Simulation summary

formula, case, functional, remark, result
reaction RuO(tmm)* → Ru(tmm)* + O* on Ru(0001), tmm: trimethylenemethane, harmonic transition-state theory on r2SCAN+rVV10//rev-vdW-DF2, the same calculation in rev-vdW-DF2 missed its lab check on barriers; the saddle has no imaginary mode on a rigid slab, "log10 of the forward rate constant in s⁻¹ (200 °C) 6.8; log10 of the forward rate constant in s⁻¹ (300 °C) 7.8; log10 of the forward rate constant in s⁻¹ (400 °C) 8.6; log10 of the backward rate constant in s⁻¹ (300 °C, per site at unit coverages) 5.6"
the reaction Mo(NO)* → Mo* + NO* on Mo(321), -, harmonic transition-state theory on optB88-vdW//rev-vdW-DF2, the same calculation in rev-vdW-DF2 missed its lab check on barriers; a ligand is bound by another atom than usual, log10 of the forward rate constant in s⁻¹ (200 °C) 6.5; log10 of the forward rate constant in s⁻¹ (300 °C) 7.6; log10 of the forward rate constant in s⁻¹ (400 °C) 8.4
step from cyclo[C(CH2)CHCHCHCH]* and O* (initial state) to cyclo[C(CH)CHCHCHCH]* and OH* (final state) on the Rh(111) facet, -, harmonic transition-state theory on RPBE//rev-vdW-DF2, -, "log10 of the forward rate constant in s⁻¹ (200 °C, per site at unit coverages) -3.6; log10 of the forward rate constant in s⁻¹ (300 °C, per site at unit coverages) -0.7; log10 of the forward rate constant in s⁻¹ (400 °C, per site at unit coverages) 1.4; log10 of the backward rate constant in s⁻¹ (300 °C, per site at unit coverages) 6.4"